First-principles data

| Compound | Case | Method | Remark | Result |
|---|---|---|---|---|
| OH-terminated α-cristobalite SiO2(101) with 4.9 single Si-OH groups per nm² | loss peak (mostly the O-H stretch of weakly hydrogen-bonded OH bonded to Si; the higher in wavenumber of 2 such) in the infrared difference spectrum (after less before, reacting groups only, field normal to the surface, 20 cm-1 line width) of the step O-Hf(C5H5)2Cl* + H2O → O-Hf(C5H5)2(OH)* + HCl (earlier: HfCp2Cl2 binds at O-H and loses Cl as HCl), supercell cross-section 1.6 nm² | r²SCAN+rVV10 | such values missed their lab check in r2SCAN+rVV10; the product may have lower forms | ω_harm 3726 cm-1 |
| β-Si3N4(0001) (NH2: 6.0 nm⁻², NH: 6.0 nm⁻²) | band of the N-H stretch of hydrogen-bonded NH2 bonded to Si (one mode per cell) at the reacting site after the step N-HfCl2(NH2)* + NH3 → N-HfCl(NH2)2* + HCl (earlier: HfCl4 binds at N-H and loses Cl as HCl, then NH3 replaces the grafted group's Cl with NH2, releasing HCl), supercell cross-section 1.5 nm² | r²SCAN+rVV10 | such values missed their lab check in r2SCAN+rVV10; the product may have lower forms | ω_harm 3282 cm-1; harmonic frequency with H replaced by D 2391 cm-1 |
| hydroxylated m-HfO2(-111) with 2.3 terminal and 2.3 bridging OH groups per nm² | band of the Hf-O stretch of O bonded to three Hf and Si (one mode per cell) at the reacting site after the step O-H* + SiCl4 → O-SiCl3* + HCl, supercell cross-section 1.3 nm² | r²SCAN+rVV10 | such values missed their lab check in r2SCAN+rVV10; the product may have lower forms; less sure, as it couples to atoms that were held | ω_harm 460 cm-1; harmonic frequency with H replaced by D 458 cm-1 |